{"formula": "MoCp(CO) adsorbed on Mo(111)", "xc": "rev-vdW-DF2", "net Bader charge on the adsorbate [e]": -1.20, "work function change on adsorption (one adsorbate per 1.2 nm²) [eV]": -0.25, "highest harmonic wavenumber of the adsorbate [cm-1]": 3141}
{"formula": "gas-phase reaction Ru(chd)(CO)2 + Si(OH)(CH3)(OSiH3)2 → RuH(OSi(CH3)(OSiH3)2)(chd)(CO)2", "case": "second reactant: a molecular model of a silanol beside a methyl; surface modeled: a low-k organosilicate; chd: 1,3-cyclohexadiene", "xc": "ωB97X-D3(BJ)", "remark": "the new group bends back onto the metal, which a surface may not allow", "reaction entropy at 298 K and 1 bar [J/(mol K)]": -230.7, "zero-point contribution to the reaction enthalpy [kJ/mol]": 5.4}
{"formula": "pristine (010) facet of Pnma NiSi (smallest lattice constant b)", "case": "N atom (in N2; bonded to N, and to Ni of the surface) of reacted N2O (split into N2 (on Ni) and O (on Si)), coverage 0.89 × 10¹⁴ cm⁻²", "xc": "RPBE ΔSCF on r²SCAN+rVV10 geometries", "remark": "its lab check passed, but had no case like this; the thin slab distorts; the surface is metastable, as it has a lower form; other products may be lower", "core-level N 1s binding energy (from the Fermi level, calibrated to one measured line) [eV]": 400.28}
{"formula": "LiCu2P2 (lithium copper phosphide)", "sg": "I4/mmm", "case": "r2SCAN-relaxed structure", "xc": "r²SCAN + Boltzmann transport with a constant mean free path", "remark": "not checked against measurements", "transverse orbital magnetoresistance Δρ/ρ (averaged over three axes, with field times mean free path at 100 T nm) [%]": 0.25, "transverse orbital magnetoresistance Δρ/ρ (averaged over three axes, with field times mean free path at 1000 T nm) [%]": 9.5, "longitudinal orbital magnetoresistance Δρ/ρ (averaged over three axes, with field times mean free path at 100 T nm) [%]": 0.14, "longitudinal orbital magnetoresistance Δρ/ρ (averaged over three axes, with field times mean free path at 1000 T nm) [%]": 7.4}
{"formula": "InGaZnO4 in a low-density amorphous state at 5.53 g/cm³", "case": "Ga atom (bonded to 4 O; 3.91 Å from the defect) at an O vacancy holding one H (charge +1; as H on metal; the missing O was bonded to 2 In, 1 Ga and 1 Zn; nearest metals Ga at 1.8 Å, In at 2.2 Å, In at 2.6 Å, Zn at 3.6 Å and Zn at 3.7 Å)", "xc": "HSE06 on r²SCAN geometries", "remark": "such values missed their lab check; a learned potential made the glass; includes a lasting rearrangement of the glass", "quadrupole coupling C_Q of ⁷¹Ga [MHz]": 24.2}
{"formula": "the reaction Al(Me-amd)(CH3)2* → Al(Me-amd)(CH3)* + CH3* on Ru(0001)", "case": "Me-amd: N,N'-dimethylacetamidinate", "xc": "optB88-vdW//rev-vdW-DF2", "remark": "the same calculation in rev-vdW-DF2 missed its lab check; a bond is so stretched that an adsorbate may be little more than its pieces", "activation barrier from the adsorbed reactant [eV]": 0.05}
{"formula": "a-InGaO (In:Ga = 1:2)", "case": "Ga atom (bonded to 4 O; 3.20 Å from the defect) at an O vacancy (charge 0; the missing O was bonded to 4 Ga; nearest metals Ga at 1.8 Å, Ga at 2.1 Å, Ga at 2.3 Å, Ga at 2.3 Å and Ga at 3.2 Å)", "xc": "r2SCAN", "remark": "such values missed their lab check; a learned potential made the glass", "quadrupole coupling C_Q of ⁷¹Ga [MHz]": -23.9, "field-gradient asymmetry η": 0.50}
{"formula": "second transition state in the aqueous oxidation of the Si-Si bond of SiH3-SiH3 (a cluster model of silicon) by HO2⁻", "case": "3 further explicit waters, etchant at 1 mol/L, multistep oxidation; at this point: Si-O forms, Si-Si breaks and O-O breaks", "xc": "ωB97M-V/SMD//B3LYP-D4", "Si-Si Wiberg bond order (bond to the leaving group)": 0.67, "intrinsic atomic orbital charge on the central Si [e]": 0.24, "intrinsic atomic orbital charge on the leaving Si [e]": 0.71, "Si-O Wiberg bond order (forming bond)": 0.14}
{"formula": "gaseous YMe3⁻", "case": "doublet, anion of: trimethylyttrium", "xc": "ωB97X-D3(BJ)", "Hirshfeld charge on the Y atom [e]": 0.22, "Hirshfeld charge on each methyl ligand [e]": -0.41, "Hirshfeld spin population on the Y atom": 0.90, "Hirshfeld spin population on each methyl ligand": 0.03}
{"formula": "carborundum (SiC)", "sg": "P63mc", "case": "substitutional B on the Si site at the (5,3) triple Shockley stacking fault on the (0001) plane, 4H structure, stacking in Zhdanov notation toward the Si-polar face, net charge -1, ΔE = E(site) − E(bulk h site on the polar fault's lower-energy side)", "xc": "HSE06 on r²SCAN geometries (VASP)", "remark": "not checked against measurements; uncertain by about 0.01 eV from the potential step across the fault", "site energy (0.9 Å from the fault's middle towards the anion face, in cubic stacking) [eV]": 0.112, "site energy (1.6 Å from the fault's middle towards the cation face, in hexagonal stacking) [eV]": 0.064}
{"formula": "amorphous In-Ga-Zn oxide (In:Ga:Zn = 3:1:1)", "case": "Ga atom (bonded to 4 O; 3.78 Å from the defect) at interstitial H (charge -1; as H on metal; nearest metals In at 1.8 Å, Zn at 1.9 Å, Ga at 2.7 Å, In at 2.9 Å and In at 3.3 Å)", "xc": "HSE06 on r²SCAN geometries", "remark": "such values missed their lab check; a learned potential made the glass; usually not the lowest form at this charge", "quadrupole coupling C_Q of ⁷¹Ga [MHz]": -13.5}
{"formula": "amorphous indium gallium zinc oxide with an atomic ratio of In:Ga:Zn = 3:1:2", "case": "O atom (bonded to 2 In, 1 Ga and 1 Zn at 1.82 to 2.29 Å), defect-free, melt-quenched sample 6", "xc": "HSE06 on r²SCAN geometries", "remark": "such values missed their lab check; a learned potential made the glass", "quadrupole coupling C_Q of ¹⁷O [MHz]": 3.65}
{"formula": "hydroxylated rutile SnO2(110), with 4.7 terminal OH and 4.7 bridging OH per nm²", "case": "band of the Sn-O stretch of OH bonded to Sn (mixed with the torsion of OH bonded to Sn; 6 modes per cell), lateral cell size 1.3 nm²", "xc": "PBEsol", "remark": "not checked against measurements; rough, from few k-points", "infrared intensity (per cell, summed over both in-plane directions) [km/mol]": 40}
{"formula": "(Zn, Ta)-codoped w-AlN with Zn on 25% and Ta on 12.5% of cation sites", "case": "zero pressure, one Al30Zn12Ta6N48 SQS, single-domain state", "xc": "HSE06", "remark": "the same calculation in r2SCAN+rVV10 missed its lab check", "piezoelectric constant d33 [pm/V]": 8.6, "piezoelectric constant d31 [pm/V]": -3.1, "piezoelectric constant d15 [pm/V]": -2.6, "piezoelectric constant d33,f of a clamped film (along c) [pm/V]": 6.11}
{"formula": "clean 2-layer Ge/Si(001)-2×1", "case": "reaction GeH4(g) → GeH3* + H* (dissociative adsorption) at the two atoms of one dimer (bare Ge and bare Ge), 2.36 nm² slab cell", "xc": "transition-state theory on HSE06-D3(BJ)//r²SCAN+rVV10", "remark": "r2SCAN+rVV10 missed its lab check on barriers", "log10 of the rate of crossing the barrier in s⁻¹ (from the gas at 1 Torr, per free site, 400 °C)": 0.7, "log10 of the rate of crossing the barrier in s⁻¹ (from the gas at 1 Torr, per free site, 600 °C)": 1.3, "log10 of the rate of crossing the barrier in s⁻¹ (from the gas at 1 Torr, per free site, 800 °C)": 1.7, "log10 of the rate of crossing the barrier in s⁻¹ (from the gas at 1 Torr, per free site, 1000 °C)": 2.1, "log10 of the rate constant of crossing the barrier in s⁻¹ (from the adsorbed state, 400 °C)": 6.8, "log10 of the rate constant of crossing the barrier in s⁻¹ (from the adsorbed state, 600 °C)": 8.0}
{"formula": "Cl substituting for Cu at the (211) twin boundary in θ-CuAl2", "case": "substituting for Cu 4.0 Å from the boundary plane, one solute atom per 0.74 nm²", "xc": "r2SCAN", "remark": "not checked against measurements; the solute relaxes over 1 Å off that site", "segregation energy from a substitutional site in bulk CuAl2 (negative if bound) [eV]": 0.42}